Computed values

MnCo3 (P4/mmm), (110) surface plane, 7.9 Å film
functional: DFT (PBEsol)
nearest-neighbor distance averaged over all atoms: 2.368 Å
slab thickness between the outermost nuclei: 6.194 Å
minimum nearest-neighbour distance: 2.330 Å

In3Al2P5 (R3m), (11-20) surface plane, 8.1 Å film
functional: DFT (PBEsol)
nearest-neighbor distance averaged over all atoms: 2.428 Å
slab thickness between the outermost nuclei: 6.833 Å
minimum nearest-neighbour distance: 2.317 Å

PdAu (P-6m2), (11-20) surface plane, 5.6 Å film
functional: DFT (PBEsol)
nearest-neighbor distance averaged over all atoms: 2.684 Å
slab thickness between the outermost nuclei: 4.046 Å
minimum nearest-neighbour distance: 2.670 Å

Ta2GeTe (Imm2), (010) surface plane, 3.6 Å film
functional: DFT (PBEsol)
nearest-neighbor distance averaged over all atoms: 2.601 Å
slab thickness between the outermost nuclei: 4.560 Å
minimum nearest-neighbour distance: 2.507 Å

1T-TiSe2, free-standing 2D crystal, 1 layer
functional: PBE+D3(BJ)
nearest-neighbor distance averaged over all atoms: 2.549 Å
distance between the outermost atomic planes: 3.139 Å
a-axis length: 3.479 Å

PdNb2S3Se3 (Cm), free-standing 2D crystal, 2 layers
functional: r2SCAN+D3(BJ)
nearest-neighbor distance averaged over all atoms: 2.440 Å
distance between the outermost atomic planes: 9.542 Å
average interlayer distance d: 6.028 Å

GeSb2Se2Te2 (R3m), free-standing 2D crystal, 2 layers
functional: rev-vdW-DF2
nearest-neighbor distance averaged over all atoms: 2.873 Å
distance between the outermost atomic planes: 24.12 Å
average interlayer distance d: 13.41 Å

C40 NbSi2, (0001) surface plane, 11.0 Å film
functional: DFT (PBE)
nearest-neighbor distance averaged over all atoms: 2.590 Å
slab thickness between the outermost nuclei: 8.897 Å
minimum nearest-neighbour distance: 2.559 Å

In2Te5 (I4/m), (100) surface plane, 8.0 Å film
functional: DFT (PBEsol)
nearest-neighbor distance averaged over all atoms: 2.764 Å
slab thickness between the outermost nuclei: 7.209 Å
minimum nearest-neighbour distance: 2.737 Å

HfTaSe4 (C2/m), free-standing 2D crystal, 2 layers
functional: PBE+D3(BJ)
nearest-neighbor distance averaged over all atoms: 2.614 Å
distance between the outermost atomic planes: 9.392 Å
average interlayer distance d: 6.107 Å

ThSiO4, (110) thin film, about 13 Å thick, with S for the outermost O
functional: DFT (PBEsol)
nearest-neighbor distance averaged over all atoms: 1.829 Å
distance between the outermost atomic planes: 13.01 Å
shortest interatomic distance between a substituted site and the remainder of the film: 2.080 Å

FeSi-type RuSi, (001) surface plane, 9.4 Å film
functional: DFT (PBEsol)
nearest-neighbor distance averaged over all atoms: 2.401 Å
slab thickness between the outermost nuclei: 7.748 Å
minimum nearest-neighbour distance: 2.379 Å

BiAs2SbSe3Te3, free-standing 2D crystal
functional: DFT (PBEsol)
nearest-neighbor distance averaged over all atoms: 2.741 Å
distance between the outermost atomic planes: 7.059 Å
a-axis length: 4.025 Å
cell length b: 7.046 Å
average bond length from Bi to its 6 closest atoms: 3.009 Å
average bond length from As to its 6 closest atoms: 2.854 Å

Nb2VSn (Ama2), (010) surface plane, 3.7 Å film
functional: DFT (PBE)
nearest-neighbor distance averaged over all atoms: 2.561 Å
slab thickness between the outermost nuclei: 3.786 Å
minimum nearest-neighbour distance: 2.417 Å

Mg2HgZnO4 (Amm2), (010) surface, 8.0 Å film
functional: DFT (r2SCAN)
nearest-neighbor distance averaged over all atoms: 1.920 Å
slab thickness between the outermost nuclei: 7.232 Å
minimum nearest-neighbour distance: 1.840 Å

BeZnSTe (R3m), (11-20) surface plane, 3.9 Å film
functional: DFT (PBE)
nearest-neighbor distance averaged over all atoms: 2.197 Å
slab thickness between the outermost nuclei: 2.934 Å
minimum nearest-neighbour distance: 2.010 Å

Zn2NCl (Pna2_1), (010) surface plane, 7.3 Å film
functional: DFT (PBEsol)
nearest-neighbor distance averaged over all atoms: 1.954 Å
slab thickness between the outermost nuclei: 5.884 Å
minimum nearest-neighbour distance: 1.814 Å

TiRuAgAl (F-43m), (110) surface, 4.4 Å film
functional: DFT (PBE)
nearest-neighbor distance averaged over all atoms: 2.514 Å
slab thickness between the outermost nuclei: 2.857 Å
minimum nearest-neighbour distance: 2.356 Å

HfSnO4 (Cmmm), (100) surface plane, 3.4 Å film
functional: DFT (PBE)
nearest-neighbor distance averaged over all atoms: 2.055 Å
slab thickness between the outermost nuclei: 2.544 Å
minimum nearest-neighbour distance: 2.053 Å

CoCu3 (Cmcm), (001) surface plane, 7.0 Å film
functional: DFT (PBEsol)
nearest-neighbor distance averaged over all atoms: 2.398 Å
slab thickness between the outermost nuclei: 5.241 Å
minimum nearest-neighbour distance: 2.236 Å

WGeSi (Cmcm), (001) surface plane, 6.9 Å film
functional: DFT (PBEsol)
nearest-neighbor distance averaged over all atoms: 2.543 Å
slab thickness between the outermost nuclei: 5.137 Å
minimum nearest-neighbour distance: 2.488 Å

HfTiCSi (Pmc2_1), (010) surface plane, 14.4 Å film
functional: DFT (PBE)
nearest-neighbor distance averaged over all atoms: 2.252 Å
slab thickness between the outermost nuclei: 13.26 Å
minimum nearest-neighbour distance: 2.080 Å

rock-salt NbC (Fm-3m), (110) surface plane, 7.9 Å film
functional: DFT (PBEsol)
nearest-neighbor distance averaged over all atoms: 2.142 Å
slab thickness between the outermost nuclei: 6.290 Å
minimum nearest-neighbour distance: 2.075 Å

MoSi2C3 (Imm2), (010) surface plane, 14.5 Å film
functional: DFT (PBE)
nearest-neighbor distance averaged over all atoms: 1.871 Å
slab thickness between the outermost nuclei: 12.96 Å
minimum nearest-neighbour distance: 1.772 Å